According to r2SCAN+D3(BJ), a sheet of LiAuI<sub>4</sub> [P2<sub>1</sub>/c] (1 layer) (remark: doubtful: it includes the strain energy of another functional's geometry) has an energy of formation of -0.68 eV/atom.

At the PBE level, In3AlO6 [R3] shows an energy of formation of -1.88 eV/atom.

At the PBE level, ReWMoO<sub>9</sub> [P2/m] shows an energy of formation of -1.87 eV/atom.

According to PBE, Sc<sub>5</sub>InN<sub>6</sub> [C2/m] has an energy of formation of -1.52 eV/atom.

According to PET-OMat-S (machine-learned potential), Si<sub>2</sub>CGe [R3m] has an energy of formation of 0.34 eV/atom.

At the PBEsol level, ordered Pb<sub>4</sub>C<sub>3</sub>Sn<sub>0.5</sub>Ge<sub>0.5</sub> [F-43m] (remark: doubtful: it includes the strain energy of another functional's geometry) shows an energy of formation of 1.36 eV/atom.

At the PBE level, ordered Sn<sub>0.5</sub>Si<sub>0.5</sub>O<sub>2</sub> [Pmn2<sub>1</sub>] shows an energy of formation of -1.99 eV/atom.

At the SevenNet-0+D3(BJ) (machine-learned potential) level, MgSn<sub>3</sub>O<sub>4</sub> [I4mm] shows an energy of formation of -1.60 eV/atom.